Simulation summary

We ran HSE06@PBE on orthorhombic MgSiAs2O8 in Amm2, orthorhombic (ε_[010] = +1%, uniaxial) and found that its calculated Eg^dir is 4.216 eV.
When rhombohedral barium scandium titanium oxide BaSc2TiO6 in R32, rhombohedral is calculated with HSEsol, the calculated Eg^dir is 3.544 eV.
We ran DFT-PBEsol on rhombohedral potassium bismuth oxide KBiO2 in R-3m, rhombohedral and found that its calculated Eg^dir is 1.627 eV.
When trigonal calcium magnesium antimonide CaMg2Sb2 in P-3m1, trigonal is calculated with PBEsol+D3(BJ)-ATM, the calculated Eg^dir is 1.415 eV.
We ran GW (G0W0@PBE) on TiSiO4 in Cmmm (on the lattice of SnSiO4) and found that its calculated Eg^dir is 2.637 eV.
We ran DFT-HSE06 on monoclinic GaCuSi2O6 in C2/c, monoclinic and found that its calculated Eg^dir is 3.889 eV.
When orthorhombic Si2CN4 in Aea2, orthorhombic is calculated with PBE0@PBE, the calculated Eg^dir is 6.546 eV.
We ran DFT-PBEsol on tetragonal scandium tantalum oxide ScTaO4 in P-4m2, tetragonal and found that its calculated Eg^dir is 2.867 eV.
We ran DFT-HSE06 on rock salt PbSe and found that its calculated Eg^dir is 0.884 eV. Measurements on it find a smallest direct gap of 0.29 eV (rocksalt, 300 K).
When tetragonal Hf3GeO8 in P-4m2, tetragonal is calculated with GW (G0W0@PBE), the calculated Eg^dir is 2.451 eV.
When tetragonal ordered AlP0.5As0.5 in P-4m2, tetragonal (+1.5% [100]/[001] shear strain) is calculated with PBE0, the calculated Eg^dir is 2.892 eV.
We ran HSE06@PBE on a 2D form of tungsten telluride WTe2 and found that its calculated Eg^dir is 1.487 eV.
We ran B3LYP on wurtzite CdO in P63mc, hexagonal and found that its calculated Eg^dir is 1.243 eV. In the lab, CdO (rocksalt, Fm-3m) shows a smallest direct gap of 2.3 eV (optical band gap).
We ran GW (G0W0@PBE) on tetragonal SnCO4 in I-4, tetragonal and found that its calculated Eg^dir is 5.209 eV.
When GaAlAs2 in P3m1 (-2.4% biaxial strain in the (0001) plane, other dimensions held) is calculated with HSEsol, the calculated Eg^dir is 1.787 eV.
When MgZnF4 in Cmmm (+1.5% shear strain between [010] and [001]) is calculated with GW (G0W0@PBE), the calculated Eg^dir is 8.849 eV.
We ran DFT (LDA) on cubic cesium lead bromide CsPbBr3 in Pm-3m, cubic (keeping the CsPbI3 lattice) and found that its calculated Eg^dir is 2.018 eV.
When trigonal Hg3Cd3S3TeSe2 in P31m, trigonal is calculated with DFT-HSE06, the calculated Eg^dir is 0.605 eV.
When monoclinic ordered W0.5Mo0.5O2 in Cm, monoclinic (at 4 GPa) is calculated with HSE06@PBE, the calculated Eg^dir is 2.099 eV.
We ran DFT-PBEsol on orthorhombic magnesium thallium aluminum chloride Mg2TlAlCl8 in Cmmm, orthorhombic and found that its calculated Eg^dir is 3.723 eV.
We ran DFT-PBE on tetragonal potassium yttrium titanium oxide KYTi2O6 in P4/mmm, tetragonal and found that its calculated Eg^dir is 2.036 eV.
We ran DFT-HSE06 on InYAl2N4 in P-42m and found that its calculated Eg^dir is 3.009 eV.
When ScGe2SbTe5 in P3m1 is calculated with DFT (LDA), the calculated Eg^dir is 0.303 eV.
We ran DFT-PBEsol on rhombohedral cesium bismuth oxide CsBiO2 in R-3m, rhombohedral and found that its calculated Eg^dir is 1.367 eV.
When O2-type CoLiO2 (under biaxial strain of -2.25% in the (0001) plane, other dimensions fixed) is calculated with DFT-HSE06, the calculated Eg^dir is 4.258 eV.
When rhombohedral Mg2AsI in R3m, rhombohedral (keeping the Mg2AsBr lattice) is calculated with DFT-HSE06, the calculated Eg^dir is 1.757 eV.
When rhombohedral ordered K0.5Na0.5I in R-3m, rhombohedral (biaxial ε∥ = +1.5%, (0001) plane) is calculated with DFT-PBEsol, the calculated Eg^dir is 3.610 eV.
When Sr2NCl in R-3m (-4.5% biaxial strain in the (0001) plane, other dimensions held) is calculated with HSE06@PBE, the calculated Eg^dir is 2.954 eV.
We ran GW (G0W0@PBE) on Janus SnSSe in P3m1, trigonal and found that its calculated Eg^dir is 1.903 eV.
When a 2D form of ordered SnSe0.5Te0.5 is calculated with DFT-HSE06, the calculated Eg^dir is 0.971 eV.
We ran HSE06@PBE on tetragonal ordered CdS0.5Se0.5 in P-4m2, tetragonal (biaxial ε∥ = -3.6%, (001) plane) and found that its calculated Eg^dir is 1.455 eV.
We ran SCAN on hexagonal CdSe (ε_[0001] = +2%, uniaxial) and found that its calculated Eg^dir is 0.906 eV. In the lab, unstrained CdSe (hexagonal, P63mc) shows a band gap of 1.74 eV.